[r2SCAN] YScAl2N4 (yttrium scandium aluminum nitride) (C2/m, #12), +2.4% biaxial strain in the (010) plane: lattice constant a = 10.42 Å, lattice constant b = 3.052 Å, lattice constant c = 5.664 Å, density = 4.550 g/cm³, mean distance to the nearest neighbour = 2.107 Å, shortest distance from N to its first shell of neighbours = 2.045 Å
[optB88-vdW] Mo2IrRh (P4/mmm), +2.4% biaxial strain in the (001) plane: density of states within about 0.2 eV of the Fermi level = 0.565 states/eV per atom, mean Fermi velocity = 6.463 10⁵ m/s, energy relative to the unstrained cell = 24.75 meV/atom, mean in-plane stress, positive in tension = 10.99 GPa
[MACE-MPA-0 (machine-learned potential)] Y2ScInN4 (P4/mmm), +3% biaxial strain in the (001) plane, other dimensions held: lowest optical phonon at the zone centre (negative if imaginary) = -193.2 cm⁻¹
[optB86b-vdW] Ti-Mn-Ir-Ni compound TiMnIrNi (Pmmm, #47) (remark: not the ground state): density of states within about 0.2 eV of the Fermi level = 0.802 states/eV per atom, mean Fermi velocity = 3.037 10⁵ m/s, spin polarisation near the Fermi level = -40.64 %, largest spin moment on one atom = 3.135 μB
[LDA] Y2HfNiCu2Al3 (Amm2, #38) (remark: doubtful: it relaxed to a cell whose proportions differ from the given one's by over 8%): volume = 17 Å³ per atom
[r2SCAN] BeCd2HgTe4 (beryllium cadmium mercury telluride) (I-42m, #121): electron effective mass = 0.11 electron masses
[evGW0@r2SCAN] AlB3N4 (P-4m2, #115), +1.5% uniaxial strain along [110]: calculated smallest direct gap = 5.120 eV
[LAK] Mg3ZnO4 (magnesium zinc oxide) (P-6m2, #187), +1.5% biaxial strain in the (0001) plane: energy relative to the unstrained cell = 3.607 meV/atom, mean in-plane stress, positive in tension = 3.545 GPa
[HSE06] Rb2GaF5 (rubidium gallium fluoride) (P4/mmm, #123): electron effective mass = 0.56 electron masses
[MACE-MPA-0+D3(BJ) (machine-learned potential)] Ga3NP2 (Imm2, #44), +1.6% biaxial strain in the (001) plane: energy relative to the unstrained cell = 2.801 meV/atom, mean in-plane stress, positive in tension = 1.654 GPa
[PBEsol] MgSc2GeO6 (P-3m1, #164), -0.8% biaxial strain in the (0001) plane: energy relative to the unstrained cell = 0.835 meV/atom, mean in-plane stress, positive in tension = -1.438 GPa
[PET-MAD-S 1.6+D3(BJ) (machine-learned potential)] Cs2NaLuI6 (Fm-3m): formation energy = -1.9 eV per atom
[MACE-MPA-0 (machine-learned potential)] LaSc2O4I (P4/mmm, #123): lowest optical phonon at the zone centre (negative if imaginary) = -47.46 cm⁻¹
[PET-OMAD-S (machine-learned potential)] In3GaN4 (P-43m): bulk modulus = 141 GPa
[PBEsol] Na6OTe2 (Fm-3m) (remark: doubtful): mean electronic relative permittivity = 5.901, long-wavelength refractive index (mean over directions) = 2.429
[r2SCAN] LaMn2O6 (lanthanum manganese oxide) (P-31m, #162): volume = 12 Å³ per atom